Simulation summary

Calculations on LaIrSi₃ (I4mm) ((001)-plane biaxial strain: -2%) with PBEsol yield a calculated band gap of 0.00 eV. When unstrained LaIrSi3 (I4mm) is measured, the band gap is 0 eV (a metal, no gap).
With PBE, we obtain for tetragonal barium titanate (P4mm) (constrained to the PbTiO₃ lattice) a calculated band gap of 1.92 eV. In experiments on unstrained BaTiO3 (perovskite, P4mm), the band gap is 3.3 eV (approximate).
With HSE06@PBE, we obtain for trigonal GST-147 (remark: doubtful: the step to a band edge, which was taken from another method's bands, may not hold here) a calculated band gap of 0.24 eV. Experimentally, GeSb4Te7 (amorphous) has an optical gap of 0.5 eV (film, optical transmission).
Calculations on Na₂ZnPbO₄ (I-4m2) (3 GPa) with PBE+D3 yield a calculated band gap of 0.80 eV.